crystal & space group & method & remark & result \\
\hline
Ag1 B1 S1 Se1 & I2$_{1}$2$_{1}$2$_{1}$ & LDA & doubtful: it includes the strain energy of another functional's geometry & heat of formation -0.19 eV/atom \\
C3 Si1 Ta1 V1 & P3m1 & PBEsol & - & volume per atom 11.8 Å3/atom \\